bare Cu(111), reaction HfCl4 → HfCl3* + Cl* at a full inhibitor layer of pyridine (bound by pyridine → C5H4N* + ½ H2; 4.7 per nm²), 1.48 nm² cell, gas at 10 Pa by transition-state theory on r²SCAN+rVV10 (remark: not checked against measurements; the inhibitors move aside, over an unknown barrier; the product can fall back, so it assumes a further step that takes 1 s; with estimated vibrations) => log10(r_net / s⁻¹) per site at 150 °C, competing reactions neglected -16.6, log10(r_net / s⁻¹) per site at 250 °C, competing reactions neglected -15.7, log10(r_net / s⁻¹) per site at 350 °C, competing reactions neglected -15.1
hcp Ru(0001) roughened by a compact island of about half a monolayer of its own atoms, 101 Å² surface cell by LAK + Boltzmann transport (remark: the same calculation in r2SCAN missed its lab check) => diffuse scattering fraction 1 - p (0 for specular scattering) 0.699, (ρ − ρ_bulk)·d per surface of a thick film 5.01 μΩ cm nm